Computed values

| Formula | Symmetry | Case | Functional | Theoretical lowest direct bandgap [eV] | experiment |
|---|---|---|---|---|---|
| ScN | P63/mmc | -0.75% biaxial strain in the (0001) plane | PBE0 | 2.929 | unstrained ScN (rock-salt, Fm-3m): smallest direct gap 2.1 eV |
| NaOH | R3m, rhombohedral | - | HSEsol | 5.174 | - |
| h-MgO | - | P63/mmc before relaxation | GW (G0W0@PBE) | 5.840 | MgO (Fm-3m): band gap 7.8 eV (direct) |
| 2H-WTe2 | - | - | PBE0 | 2.176 | - |
| BaPbZr2O6 | Amm2, orthorhombic | biaxially strained by -2% in the (100) plane | GLLB-SC | 6.245 | - |
| AlInO3 | P63/mmc | - | HSEsol | 4.000 | - |
| K3Ta2NbO9 | P4/mmm, tetragonal | - | PBE0@PBE | 4.760 | - |
| Si3H | - | 2D form, biaxial in-plane strain ε = +1% | DFT-HSE06 | 2.049 | - |